Computed values

| Formula | Space group | System | Method | Remark | Defect formation enthalpy ΔHf [eV] |
|---|---|---|---|---|---|
| SnSi4C5 | R3m | neutral C-on-Si antisite (site 4 of 4), 30-atom cell, from the pure elements | DFT-LDA | doubtful: it includes the strain energy of another functional's geometry | 4.43 |
| Ru3Ga4 | P-1 | neutral Ru vacancy (10-fold site), 35-atom cell, Ga-rich | r²SCAN | doubtful: it includes the strain energy of another functional's geometry | 0.60 |
| MoVS2Te2 | P3m1 | Te_Mo^×, 24-atom cell, from the pure elements | DFT-LDA | doubtful: it includes the strain energy of another functional's geometry | 4.49 |
| GeSi3O8 | Cmmm | V_Si^× (site 2 of 2), 24-atom cell, from the pure elements | PBE+D3(BJ) | doubtful: it includes the strain energy of another functional's geometry | 14.03 |